Computed values

| crystal | space group | system | method | remark | result |
|---|---|---|---|---|---|
| amorphous SiO2 with 1.4 free OH groups per nm² | - | one impact of a neutral 50 eV Ar atom, tilted 30° from normal incidence, impact parameter 1.65 Å relative to O 0.6 Å under the top and 1.90 Å relative to Si 1.2 Å under the top, 0 K | r2SCAN | not checked against measurements; one trajectory, not a mean; a learned potential made the glass | reaction energy for initial slab + free projectile → relaxed slab + outgoing species at rest 4.81 eV |
| baddeleyite-type HfO2 | - | Zr_Hf-Lu_Hf complex, charge 0, spin 1/2, about C1 symmetry, nucleus: Zr with 7 O at 2.01 to 2.27 Å, part of the defect, 3.8 Å from the atom with the most spin | PBEsol on HSE06 geometries | the isotropic part lacks core polarization | Zr-91 spin-dipolar hyperfine constant A_dip (A∥ = A_iso + 2A_dip) -0.03 MHz |
| vanadium nitride (VN) | P-6m2 | Fe diffusion via vacancies, substituting for V, as a complex with a vacant V site | r2SCAN | - | iron Bader net charge in the minimum-energy state 1.08 e; m_Fe, lowest-energy state 2.88 μ_B; defect-induced volume change upon relaxation, lowest-energy state -1.5 Å³; nearest iron-nitrogen separation in the lowest-energy state 2.07 Å; nearest iron-vanadium separation in the lowest-energy state 2.61 Å |
| amorphous In-Zn-O with In:Zn = 5:1 | - | O atom (bonded to 3 In and 1 Zn; 3.31 Å from the defect) at an O vacancy holding one H (charge -1; as H on metal; the missing O was bonded to 3 In; nearest metals In at 1.7 Å, In at 2.0 Å, In at 2.3 Å, In at 2.9 Å and Zn at 3.4 Å) | r2SCAN | not checked against measurements; a learned potential made the glass; the structure isn't a minimum in HSE06; it may ionize in a larger cell; metals trap two of the electrons, and in HSE06 such forms are almost never as stable as charge +1; without the cell's charged background, about 0.2 eV higher per unit of positive charge; with the core hole its sign may differ | initial-state oxygen 1s core-electron binding energy minus its mean value in the film without defects 0.46 eV; initial-state ΔBE(O 1s) vs. the same atom without the defect 0.01 eV |